Calculated properties

Mo3Zn3C (Fd-3m)
functional: r2SCAN
field gradient Vzz (Mo): -11.5 ×10²¹ V/m²
field gradient's asymmetry (Mo): 0.33
quadrupole coupling size (Mo): 6.14 MHz
highest NQR line (Mo): 1.81 MHz
field gradient Vzz (C): 0.07 ×10²¹ V/m²
field gradient's asymmetry (C): 0.00

SrMnInCl5 (C2/c)
functional: r2SCAN+U+rVV10
field gradient Vzz (Sr): -4.59 ×10²¹ V/m²
field gradient's asymmetry (Sr): 0.28
quadrupole coupling size (Sr): 33.8 MHz
highest NQR line (Sr): 5.60 MHz
field gradient Vzz (Mn): -1.79 ×10²¹ V/m²
field gradient's asymmetry (Mn): 0.73

MgAg5Ga2 (I4/mmm)
functional: r2SCAN
field gradient Vzz (Mg): -0.26 ×10²¹ V/m²
field gradient's asymmetry (Mg): 0.00
quadrupole coupling size (Mg): 1.27 MHz
highest NQR line (Mg): 0.380 MHz
field gradient Vzz (Ga): -2.76 ×10²¹ V/m²
field gradient's asymmetry (Ga): 0.44

NiPt3 (Pmmn)
functional: r2SCAN
field gradient Vzz (Ni): 2.88 ×10²¹ V/m²
field gradient's asymmetry (Ni): 0.02
quadrupole coupling size (Ni): 11.3 MHz
highest NQR line (Ni): 5.64 MHz

MnFeBr4 (C2/m)
functional: r2SCAN+U+rVV10
field gradient Vzz (Mn): 0.26 ×10²¹ V/m²
field gradient's asymmetry (Mn): 0.49
quadrupole coupling size (Mn): 2.10 MHz
highest NQR line (Mn): 0.603 MHz
field gradient Vzz (Fe): 20.4 ×10²¹ V/m²
field gradient's asymmetry (Fe): 0.07

K6AtCl5 (C2/m)
functional: r2SCAN+rVV10
field gradient Vzz (At): -2.01 ×10²¹ V/m²
field gradient's asymmetry (At): 0.19

V2Rh3Ir3 (P-6m2)
functional: r2SCAN
field gradient Vzz (Rh): -4.10 ×10²¹ V/m²
field gradient's asymmetry (Rh): 0.20

KTlTe (Pnma)
functional: r2SCAN+rVV10
field gradient Vzz (K): -0.60 ×10²¹ V/m²
field gradient's asymmetry (K): 0.93
quadrupole coupling size (K): 0.877 MHz
highest NQR line (K): 0.497 MHz
field gradient Vzz (Tl): 12.1 ×10²¹ V/m²
field gradient's asymmetry (Tl): 0.68